Relaxed structures from a DFT study of HfCp(NMe2)3 adsorbed on α-cristobalite SiO2(101) with 4.9 F per nm²

They can include metastable forms and reference structures, such as a clean host or a free molecule. Learned potentials proposed many of the starting structures, and made any amorphous part.

A slab (C11F8H31HfN3O56Si32), relaxed in r2SCAN+rVV10 with the first 40 atoms held:
142
Lattice="12.8567 0 0 -2.0524 12.6918 0 0 0 32" pbc="T T F"
H 7.08 2.814 5
H 3.353 5.987 5
H -0.375 9.16 5
H 8.755 12.333 5
H 1.73 0.184 5.474
H 10.859 3.357 5.474
H 7.132 6.53 5.474
H 3.405 9.703 5.474
O 5.86 1.102 6.332
O 2.133 4.275 6.332
O 11.262 7.448 6.332
O 7.535 10.621 6.332
Si 6.589 2.542 6.355
Si 2.862 5.715 6.355
Si -0.866 8.888 6.355
Si 8.264 12.061 6.355
Si 2.254 0.294 6.843
O 9.267 0.518 6.773
Si 11.383 3.467 6.843
O 5.539 3.691 6.773
Si 7.656 6.64 6.843
O 1.812 6.864 6.773
Si 3.929 9.813 6.843
O 10.941 10.037 6.773
O 0 2.816 6.898
O 9.129 5.989 6.898
O 5.402 9.162 6.898
O 1.675 12.335 6.898
Si 5.232 0.017 7.345
O 2.383 1.84 7.29
Si 1.505 3.19 7.345
O 11.512 5.013 7.29
Si 10.634 6.363 7.345
O 7.785 8.186 7.29
Si 6.907 9.536 7.345
O 4.058 11.358 7.29
O 7.806 2.577 7.414
O 4.078 5.75 7.414
O 0.351 8.923 7.414
O 9.48 12.096 7.414
Si 9.104 1.718 7.846
Si 5.376 4.892 7.846
Si 1.649 8.064 7.845
Si 10.778 11.237 7.845
O 10.408 2.674 7.865
O 6.68 5.846 7.866
O 2.953 9.019 7.866
O -0.774 12.191 7.865
O 5.254 0.642 8.836
O 1.538 3.834 8.826
O 10.653 6.986 8.837
O 6.957 10.161 8.831
O 8.906 1.128 9.333
O 5.173 4.301 9.333
O 1.447 7.472 9.331
O 10.573 10.642 9.33
Si 4.694 0.375 10.326
O 0.231 2.114 10.277
Si 0.968 3.552 10.308
O 9.339 5.297 10.341
Si 10.094 6.725 10.329
O 5.621 8.467 10.304
Si 6.373 9.897 10.309
O 1.885 11.638 10.325
O 3.661 1.543 10.736
O -0.081 4.707 10.718
O 9.06 7.894 10.736
O 5.334 11.073 10.672
Si 9.505 1.287 10.829
Si 5.771 4.462 10.828
Si 2.047 7.628 10.824
Si -1.683 10.805 10.823
O 10.981 0.64 10.905
O 7.236 3.794 10.912
O 3.519 6.971 10.905
O -0.217 10.134 10.906
O 9.642 2.842 11.241
O 5.923 6.019 11.234
O 2.188 9.183 11.238
O -1.528 12.36 11.224
Si 12.498 1.01 11.294
Si 8.744 4.172 11.328
Si 5.029 7.353 11.306
Si 1.292 10.515 11.315
O 5.905 0.399 11.39
O 2.173 3.589 11.378
O 11.31 6.759 11.389
O 7.567 9.931 11.395
O 8.512 0.507 11.827
Si 3.482 2.749 11.796
O 4.774 3.704 11.838
Si -0.241 5.906 11.789
O 1.06 6.852 11.83
Si 8.884 9.097 11.8
O 10.18 10.046 11.837
Si 5.169 12.245 11.772
F -0.258 1.605 12.744
F 8.785 4.725 12.799
F 5.082 7.931 12.768
F 1.337 11.074 12.785
F 3.263 2.167 13.233
F -0.443 5.307 13.222
F 8.678 8.505 13.238
F 4.966 11.571 13.171
H 8.488 12.126 13.262
H 6.448 1.897 13.59
H 10.244 1.869 13.94
C 8.526 11.905 14.343
H 4.763 0.258 14.413
H 8.179 10.882 14.479
C 6.775 2.039 14.634
H 7.84 2.284 14.615
H 9.589 11.944 14.633
H 6.33 9.732 14.804
C 10.344 1.485 14.969
H 6.238 2.924 15.011
N 9.788 0.149 15.108
H 11.418 1.496 15.206
C 5.097 0.557 15.419
N 6.509 0.868 15.448
H 3.846 10.423 15.473
H 9.846 2.189 15.639
H 4.493 1.43 15.705
C 6.02 10.094 15.773
C 4.702 10.447 16.13
H 2.804 12.44 16.107
Hf 6.061 12.613 16.292
H 7.917 10.127 16.944
C 6.851 10.296 16.902
C 4.713 10.872 17.479
N 8.55 1.292 17.736
H 6.775 2.398 17.736
H 10.443 0.417 18.013
C 6.043 10.773 17.96
H 3.862 11.223 18.046
C 7.704 2.32 18.301
H 8.202 3.301 18.282
H 10.363 2.133 18.429
C 9.802 1.186 18.456
H 6.379 11.033 18.953
H 7.45 2.113 19.352
H 9.651 0.93 19.517

A slab (C11F8H31HfN3O56Si32), relaxed in r2SCAN+rVV10 with the first 40 atoms held:
142
Lattice="12.8567 0 0 -2.0524 12.6918 0 0 0 32" pbc="T T F"
H 7.08 2.814 5
H 3.353 5.987 5
H -0.375 9.16 5
H 8.755 12.333 5
H 1.73 0.184 5.474
H 10.859 3.357 5.474
H 7.132 6.53 5.474
H 3.405 9.703 5.474
O 5.86 1.102 6.332
O 2.133 4.275 6.332
O 11.262 7.448 6.332
O 7.535 10.621 6.332
Si 6.589 2.542 6.355
Si 2.862 5.715 6.355
Si -0.866 8.888 6.355
Si 8.264 12.061 6.355
Si 2.254 0.294 6.843
O 9.267 0.518 6.773
Si 11.383 3.467 6.843
O 5.539 3.691 6.773
Si 7.656 6.64 6.843
O 1.812 6.864 6.773
Si 3.929 9.813 6.843
O 10.941 10.037 6.773
O 0 2.816 6.898
O 9.129 5.989 6.898
O 5.402 9.162 6.898
O 1.675 12.335 6.898
Si 5.232 0.017 7.345
O 2.383 1.84 7.29
Si 1.505 3.19 7.345
O 11.512 5.013 7.29
Si 10.634 6.363 7.345
O 7.785 8.186 7.29
Si 6.907 9.536 7.345
O 4.058 11.358 7.29
O 7.806 2.577 7.414
O 4.078 5.75 7.414
O 0.351 8.923 7.414
O 9.48 12.096 7.414
Si 9.104 1.718 7.847
Si 5.376 4.892 7.846
Si 1.649 8.065 7.845
Si 10.778 11.237 7.845
O 10.407 2.674 7.865
O 6.68 5.846 7.866
O 2.953 9.02 7.866
O -0.774 12.191 7.865
O 5.253 0.643 8.836
O 1.536 3.836 8.825
O 10.651 6.986 8.837
O 6.955 10.163 8.831
O 8.907 1.127 9.333
O 5.173 4.302 9.333
O 1.448 7.472 9.331
O 10.575 10.642 9.33
Si 4.692 0.378 10.326
O 0.223 2.118 10.274
Si 0.963 3.555 10.306
O 9.334 5.301 10.344
Si 10.091 6.728 10.329
O 5.617 8.47 10.305
Si 6.371 9.9 10.309
O 1.882 11.641 10.326
O 3.66 1.547 10.735
O -0.084 4.712 10.715
O 9.059 7.899 10.736
O 5.332 11.076 10.673
Si 9.502 1.288 10.83
Si 5.768 4.465 10.828
Si 2.046 7.63 10.825
Si -1.684 10.807 10.823
O 10.979 0.641 10.91
O 7.233 3.795 10.916
O 3.517 6.973 10.909
O -0.218 10.137 10.912
O 9.639 2.844 11.238
O 5.922 6.022 11.233
O 2.187 9.186 11.238
O -1.528 12.365 11.219
Si 12.496 1.013 11.293
Si 8.741 4.174 11.33
Si 5.028 7.356 11.307
Si 1.292 10.518 11.317
O 5.903 0.401 11.391
O 2.167 3.591 11.376
O 11.307 6.762 11.389
O 7.564 9.934 11.394
O 8.51 0.51 11.829
Si 3.477 2.754 11.794
O 4.768 3.711 11.837
Si -0.243 5.909 11.788
O 1.057 6.856 11.831
Si 8.882 9.102 11.8
O 10.177 10.053 11.838
Si 5.167 12.248 11.774
F -0.255 1.607 12.744
F 8.785 4.724 12.802
F 5.084 7.934 12.769
F 1.341 11.077 12.787
F 3.254 2.173 13.231
F -0.446 5.309 13.221
F 8.676 8.51 13.238
F 4.964 11.575 13.174
H 8.441 12.089 13.289
H 6.418 1.926 13.563
H 10.215 1.844 13.903
H 4.718 0.305 14.407
C 8.466 11.889 14.373
H 8.101 10.874 14.526
C 6.741 2.081 14.607
H 7.809 2.317 14.589
H 9.526 11.917 14.674
C 10.308 1.485 14.942
H 6.245 9.753 14.89
H 6.211 2.976 14.969
N 9.735 0.159 15.113
H 11.381 1.489 15.181
C 5.049 0.624 15.408
N 6.463 0.924 15.436
H 3.766 10.489 15.527
H 9.817 2.212 15.592
H 4.45 1.508 15.671
C 5.933 10.141 15.848
H 2.746 12.524 16.112
C 4.618 10.52 16.188
Hf 6.005 12.671 16.3
H 7.823 10.18 17.03
C 6.76 10.361 16.977
C 4.626 10.978 17.526
N 8.51 1.378 17.712
H 6.735 2.485 17.704
H 10.402 0.503 17.994
C 5.951 10.875 18.017
H 3.777 11.353 18.079
H 8.165 3.392 18.238
C 7.666 2.412 18.268
C 9.763 1.275 18.432
H 10.323 2.222 18.398
H 6.285 11.153 19.005
H 7.414 2.215 19.322
H 9.612 1.027 19.495

A slab (C11F8H31HfN3O56Si32), relaxed in r2SCAN+rVV10 with the first 40 atoms held:
142
Lattice="12.8567 0 0 -2.0524 12.6918 0 0 0 32" pbc="T T F"
H 7.08 2.814 5
H 3.353 5.987 5
H -0.375 9.16 5
H 8.755 12.333 5
H 1.73 0.184 5.474
H 10.859 3.357 5.474
H 7.132 6.53 5.474
H 3.405 9.703 5.474
O 5.86 1.102 6.332
O 2.133 4.275 6.332
O 11.262 7.448 6.332
O 7.535 10.621 6.332
Si 6.589 2.542 6.355
Si 2.862 5.715 6.355
Si -0.866 8.888 6.355
Si 8.264 12.061 6.355
Si 2.254 0.294 6.843
O 9.267 0.518 6.773
Si 11.383 3.467 6.843
O 5.539 3.691 6.773
Si 7.656 6.64 6.843
O 1.812 6.864 6.773
Si 3.929 9.813 6.843
O 10.941 10.037 6.773
O 0 2.816 6.898
O 9.129 5.989 6.898
O 5.402 9.162 6.898
O 1.675 12.335 6.898
Si 5.232 0.017 7.345
O 2.383 1.84 7.29
Si 1.505 3.19 7.345
O 11.512 5.013 7.29
Si 10.634 6.363 7.345
O 7.785 8.186 7.29
Si 6.907 9.536 7.345
O 4.058 11.358 7.29
O 7.806 2.577 7.414
O 4.078 5.75 7.414
O 0.351 8.923 7.414
O 9.48 12.096 7.414
Si 9.105 1.718 7.847
Si 5.376 4.892 7.846
Si 1.649 8.064 7.845
Si 10.778 11.237 7.845
O 10.407 2.675 7.865
O 6.68 5.846 7.866
O 2.953 9.019 7.866
O -0.774 12.191 7.865
O 5.254 0.644 8.836
O 1.539 3.84 8.823
O 10.65 6.987 8.837
O 6.954 10.164 8.83
O 8.91 1.126 9.334
O 5.173 4.302 9.333
O 1.446 7.473 9.331
O 10.574 10.641 9.33
Si 4.703 0.369 10.328
O 0.241 2.106 10.259
Si 0.971 3.547 10.303
O 9.347 5.293 10.345
Si 10.1 6.722 10.331
O 5.639 8.458 10.308
Si 6.381 9.894 10.312
O 1.905 11.627 10.326
O 3.662 1.528 10.746
O -0.083 4.693 10.723
O 9.065 7.888 10.748
O 5.335 11.06 10.686
Si 9.511 1.283 10.829
Si 5.773 4.457 10.827
Si 2.052 7.621 10.823
Si -1.675 10.801 10.82
O 10.991 0.642 10.903
O 7.239 3.791 10.906
O 3.527 6.971 10.893
O -0.208 10.134 10.896
O 9.642 2.838 11.243
O 5.925 6.012 11.242
O 2.19 9.174 11.249
O -1.521 12.357 11.221
Si 12.51 1.009 11.284
Si 8.746 4.168 11.328
Si 5.035 7.348 11.306
Si 1.3 10.51 11.315
O 5.919 0.401 11.386
O 2.178 3.584 11.371
O 11.322 6.758 11.384
O 7.582 9.937 11.389
O 8.527 0.495 11.828
Si 3.483 2.743 11.796
O 4.778 3.694 11.835
Si -0.235 5.898 11.79
O 1.072 6.834 11.828
Si 8.893 9.098 11.803
O 10.194 10.041 11.838
Si 5.176 12.241 11.778
F -0.234 1.614 12.73
F 8.782 4.72 12.8
F 5.079 7.928 12.767
F 1.338 11.076 12.783
F 3.255 2.172 13.236
F -0.443 5.306 13.225
F 8.68 8.519 13.245
F 4.969 11.581 13.183
H 8.495 12.128 13.292
H 6.471 1.949 13.528
H 10.259 1.907 13.865
H 4.786 0.331 14.401
C 8.546 11.963 14.382
H 7.858 2.373 14.546
C 6.794 2.125 14.569
H 8.21 10.945 14.573
H 9.611 12.026 14.66
C 10.36 1.568 14.909
H 6.253 3.019 14.916
H 6.349 9.821 14.941
N 9.807 0.238 15.107
H 11.434 1.592 15.144
C 5.118 0.665 15.397
N 6.528 0.979 15.417
H 9.862 2.299 15.548
H 3.863 10.54 15.569
H 4.512 1.546 15.651
C 6.034 10.222 15.893
H 2.824 12.571 16.111
C 4.716 10.593 16.228
Hf 8.132 0.067 16.3
C 6.861 10.471 17.016
H 7.926 10.302 17.071
C 4.721 11.075 17.558
N 8.574 1.5 17.682
H 6.792 2.594 17.651
H 10.473 0.646 17.98
C 6.048 10.995 18.049
H 3.868 11.451 18.105
C 7.725 2.542 18.214
H 8.217 3.525 18.157
H 10.385 2.375 18.337
C 9.83 1.426 18.399
H 6.38 11.294 19.032
H 7.477 2.371 19.273
H 9.686 1.206 19.469

A slab (C11F8H31HfN3O56Si32), relaxed in r2SCAN+rVV10 with the first 40 atoms held:
142
Lattice="12.8567 0 0 -2.0524 12.6918 0 0 0 32" pbc="T T F"
H 7.08 2.814 5
H 3.353 5.987 5
H -0.375 9.16 5
H 8.755 12.333 5
H 1.73 0.184 5.474
H 10.859 3.357 5.474
H 7.132 6.53 5.474
H 3.405 9.703 5.474
O 5.86 1.102 6.332
O 2.133 4.275 6.332
O 11.262 7.448 6.332
O 7.535 10.621 6.332
Si 6.589 2.542 6.355
Si 2.862 5.715 6.355
Si -0.866 8.888 6.355
Si 8.264 12.061 6.355
Si 2.254 0.294 6.843
O 9.267 0.518 6.773
Si 11.383 3.467 6.843
O 5.539 3.691 6.773
Si 7.656 6.64 6.843
O 1.812 6.864 6.773
Si 3.929 9.813 6.843
O 10.941 10.037 6.773
O 0 2.816 6.898
O 9.129 5.989 6.898
O 5.402 9.162 6.898
O 1.675 12.335 6.898
Si 5.232 0.017 7.345
O 2.383 1.84 7.29
Si 1.505 3.19 7.345
O 11.512 5.013 7.29
Si 10.634 6.363 7.345
O 7.785 8.186 7.29
Si 6.907 9.536 7.345
O 4.058 11.358 7.29
O 7.806 2.577 7.414
O 4.078 5.75 7.414
O 0.351 8.923 7.414
O 9.48 12.096 7.414
Si 9.104 1.718 7.845
Si 5.378 4.892 7.843
Si 1.649 8.064 7.848
Si 10.778 11.238 7.845
O 10.407 2.673 7.866
O 6.679 5.849 7.865
O 2.953 9.019 7.865
O -0.774 12.192 7.865
O 5.267 0.642 8.834
O 1.531 3.818 8.836
O 10.658 7.009 8.823
O 6.932 10.168 8.833
O 8.905 1.12 9.33
O 5.189 4.29 9.327
O 1.446 7.477 9.336
O 10.575 10.649 9.332
Si 4.696 0.382 10.319
O 0.21 2.124 10.317
Si 0.963 3.555 10.323
O 9.339 5.305 10.29
Si 10.086 6.739 10.306
O 5.597 8.491 10.32
Si 6.363 9.914 10.321
O 1.894 11.642 10.325
O 3.656 1.553 10.702
O -0.074 4.721 10.727
O 9.042 7.9 10.709
O 5.335 11.09 10.723
Si 9.504 1.294 10.822
Si 5.78 4.468 10.822
Si 2.033 7.635 10.837
Si -1.684 10.808 10.826
O 10.968 0.624 10.92
O 7.25 3.814 10.933
O 3.505 6.975 10.917
O -0.215 10.148 10.908
O 9.661 2.854 11.206
O 5.914 6.031 11.206
O 2.186 9.191 11.245
O -1.537 12.363 11.238
Si 12.48 1.006 11.316
Si 8.771 4.189 11.302
Si 5.016 7.36 11.308
Si 1.294 10.526 11.32
O 5.898 0.429 11.395
O 2.169 3.577 11.396
O 11.296 6.778 11.367
O 7.571 9.94 11.391
O 8.505 0.549 11.84
Si 3.491 2.741 11.784
O 4.775 3.706 11.82
Si -0.263 5.924 11.792
O 1.033 6.873 11.838
Si 8.881 9.092 11.787
O 10.178 10.04 11.833
Si 5.161 12.284 11.798
F 12.542 1.577 12.781
F 8.882 4.759 12.762
F 5.089 7.911 12.78
F 1.339 11.098 12.783
F 3.304 2.118 13.209
F -0.532 5.325 13.212
F 8.677 8.485 13.218
F 4.962 11.683 13.231
H 3.609 5.512 13.327
H 6.384 2.774 13.715
H 6.51 5.273 13.728
H 1.631 3.882 14.123
C 3.037 5.604 14.238
C 2.008 4.736 14.664
C 6.272 2.804 14.812
C 6.47 5.186 14.826
H 5.647 1.959 15.105
H 7.277 2.657 15.239
H 7.51 5.121 15.177
H 6.057 6.123 15.212
C 3.226 6.582 15.243
H 3.947 7.386 15.221
N 5.687 4.048 15.255
H 1.403 2.332 15.639
H 2.365 0.851 15.684
C 1.545 5.188 15.924
C 2.082 1.748 16.256
Hf 3.951 4.391 16.268
C 2.297 6.326 16.281
H 0.763 4.729 16.511
N 3.246 2.516 16.636
H 4.431 0.8 17.01
H 1.526 1.402 17.141
H 2.2 6.895 17.193
C 4.1 1.723 17.51
H 6.702 5.092 17.642
H 4.991 2.282 17.804
N 4.656 5.005 18.089
H 3.572 1.427 18.429
C 6.019 5.303 18.466
H 6.146 6.359 18.754
H 2.721 4.971 18.916
C 3.744 5.248 19.186
H 6.337 4.698 19.33
H 3.735 6.305 19.496
H 4.017 4.654 20.072

A slab (C11F8H31HfN3O56Si32), relaxed in r2SCAN+rVV10 with the first 40 atoms held:
142
Lattice="12.8567 0 0 -2.0524 12.6918 0 0 0 32" pbc="T T F"
H 7.08 2.814 5
H 3.353 5.987 5
H -0.375 9.16 5
H 8.755 12.333 5
H 1.73 0.184 5.474
H 10.859 3.357 5.474
H 7.132 6.53 5.474
H 3.405 9.703 5.474
O 5.86 1.102 6.332
O 2.133 4.275 6.332
O 11.262 7.448 6.332
O 7.535 10.621 6.332
Si 6.589 2.542 6.355
Si 2.862 5.715 6.355
Si -0.866 8.888 6.355
Si 8.264 12.061 6.355
Si 2.254 0.294 6.843
O 9.267 0.518 6.773
Si 11.383 3.467 6.843
O 5.539 3.691 6.773
Si 7.656 6.64 6.843
O 1.812 6.864 6.773
Si 3.929 9.813 6.843
O 10.941 10.037 6.773
O 0 2.816 6.898
O 9.129 5.989 6.898
O 5.402 9.162 6.898
O 1.675 12.335 6.898
Si 5.232 0.017 7.345
O 2.383 1.84 7.29
Si 1.505 3.19 7.345
O 11.512 5.013 7.29
Si 10.634 6.363 7.345
O 7.785 8.186 7.29
Si 6.907 9.536 7.345
O 4.058 11.358 7.29
O 7.806 2.577 7.414
O 4.078 5.75 7.414
O 0.351 8.923 7.414
O 9.48 12.096 7.414
Si 9.105 1.719 7.844
Si 5.376 4.891 7.848
Si 1.649 8.065 7.845
Si 10.778 11.237 7.845
O 10.407 2.676 7.865
O 6.68 5.846 7.865
O 2.953 9.019 7.865
O -0.775 12.192 7.865
O 5.257 0.645 8.836
O 1.528 3.836 8.824
O 10.65 6.987 8.837
O 6.95 10.161 8.832
O 8.915 1.119 9.327
O 5.175 4.303 9.336
O 1.445 7.476 9.332
O 10.581 10.642 9.331
Si 4.685 0.383 10.322
O 0.199 2.139 10.292
Si 0.952 3.57 10.306
Si 10.085 6.744 10.329
O 5.62 8.47 10.317
Si 6.368 9.902 10.312
O 1.872 11.648 10.313
O 9.316 5.323 10.351
O 3.652 1.554 10.725
O -0.088 4.735 10.706
O 9.062 7.925 10.727
O 5.326 11.077 10.674
Si 9.501 1.294 10.824
Si 5.758 4.463 10.838
Si 2.043 7.639 10.826
Si -1.683 10.82 10.826
O 10.971 0.639 10.936
O 7.226 3.797 10.929
O 3.512 6.979 10.911
O -0.22 10.147 10.932
O 9.638 2.856 11.212
O 5.912 6.02 11.241
O 2.188 9.196 11.233
O -1.524 12.38 11.207
Si 12.49 1.02 11.304
Si 8.736 4.181 11.327
Si 5.023 7.356 11.316
Si 1.294 10.529 11.317
O 5.888 0.397 11.398
O 2.161 3.606 11.368
O 11.298 6.776 11.393
O 7.562 9.951 11.395
O 8.492 0.53 11.816
Si 3.461 2.754 11.792
O 4.755 3.705 11.841
Si -0.249 5.925 11.787
O 1.049 6.874 11.834
Si 8.881 9.12 11.8
O 10.169 10.081 11.843
Si 5.16 12.251 11.771
F 12.597 1.592 12.764
F 8.795 4.709 12.808
F 5.073 7.931 12.779
F 1.368 11.101 12.782
F 3.196 2.156 13.213
F -0.451 5.315 13.216
F 8.682 8.52 13.234
F 4.98 11.595 13.182
H 7.182 2.246 13.462
H 8.026 12.06 13.599
H 10.137 1.855 13.715
H 5.233 0.502 14.095
C 6.633 2.208 14.392
C 5.62 1.283 14.729
C 7.894 12.035 14.695
C 10.086 1.724 14.808
H 7.284 11.162 14.935
H 8.893 11.89 15.133
N 9.324 0.553 15.182
H 11.124 1.667 15.167
H 9.649 2.636 15.226
H 4.027 9.967 15.353
H 3.053 11.44 15.411
C 6.836 3.056 15.506
H 7.549 3.866 15.569
C 5.182 1.571 16.044
C 3.721 10.809 15.993
Hf 7.602 0.765 16.255
C 5.933 2.664 16.525
N 4.868 11.548 16.47
H 4.418 1.033 16.586
H 6.059 9.813 16.711
H 3.146 10.382 16.829
C 5.707 10.681 17.287
H 5.85 3.117 17.501
H 10.39 1.342 17.616
H 6.584 11.218 17.657
N 8.359 1.18 18.108
H 5.158 10.295 18.159
C 9.731 1.446 18.479
H 9.859 2.461 18.887
H 6.452 1.014 18.984
H 10.079 0.746 19.255
C 7.479 1.278 19.253
H 7.463 2.294 19.682
H 7.79 0.593 20.056
